DFT results

manganous sulfide (MnS) (Cmc2_1, orthorhombic) (uniaxial strain ε = -1.5% along [100]) was studied in LDA (remark: doubtful), where its hole effective mass (harmonic mean over directions) equals 6.002 m_e.

Within PET-OMat-S (machine-learned potential), Cd3PBi (Cmme) is found to have a GH of 10.76 GPa and a Hill Young's modulus EH of 29.48 GPa.

Ba2SrTi3O9 (Pmm2, orthorhombic) (uniaxial strain ε = -3.6% along [001]) was studied in PBE, where its cell volume per atom equals 13 Å³/atom.

Within SevenNet-0 (machine-learned potential), Ba3Ti2SnO9 (Cmmm) is found to have a formation energy of -2.8 eV per atom.

Within CHGNet 0.3.0 (machine-learned potential), Ti3MoCN (Imm2, orthorhombic) (uniaxial strain ε = +3% along [010]) is found to have an energy relative to the unstrained structure of 7.757 meV/atom and a σ (uniaxial, tension positive) of 6.508 GPa.

Sn2GeSi (P-4m2, tetragonal) (-1% biaxial strain parallel to (001)) was studied in PET-OMat-S (machine-learned potential), where its cell volume per atom equals 29 Å³/atom.

Fe2Pd (I4/mmm, tetragonal) was studied in PBE, where its net spin moment equals 1.9 μB/atom.

Ti2ZrMoGe4 (C2/m, monoclinic) was studied in PBE, where its electronic DOS in a window of about ±0.2 eV centered on the Fermi energy equals 0.539 states/eV per atom.

Within rev-vdW-DF2, Fe2CoNi (P4/mmm) is found to have a density of states at the Fermi energy of 1.130 states/eV per atom, an average Fermi velocity of 2.953 10⁵ m/s, a spin polarization near EF of -35.14 % and a largest local spin magnetic moment μ_spin of 2.479 Bohr magnetons.

Within PBEsol, TiNiSi4 (F222) (at 5 GPa) is found to have a cell volume per atom of 13 Å³/atom.

Within PBEsol, K3MoBr6 (Fm-3m, cubic) (remark: doubtful) is found to have a me* of 1.60 m_e.

CoCu2 (Fm-3m, cubic) was studied in PBEsol, where its electronic DOS in a window of about ±0.2 eV centered on the Fermi energy equals 1.707 states/eV per atom, its spin polarization near EF equals -78.21 % and its largest local spin magnetic moment μ_spin equals 1.529 Bohr magnetons.

Ti2AlN (P6_3/mmc, hexagonal) (-0.5% biaxial strain parallel to (10-10)) was studied in r2SCAN, where its electronic DOS in a window of about ±0.2 eV centered on the Fermi energy equals 0.443 states/eV per atom.

InAl3O6 (R3, rhombohedral) (-1.5% biaxial strain parallel to (10-10)) was studied in PET-MAD-S 1.6+D3(BJ) (machine-learned potential), where its cell volume per atom equals 9 Å³/atom.

CdZnTe2 (P3m1, trigonal) was studied in PBEsol, where its hole effective mass (harmonic mean over directions) equals 0.181 m_e.

NaK3H4 (Pmmm) was studied in PBE (remark: without LO-TO splitting), where its ω_max(Γ) equals 801 1/cm.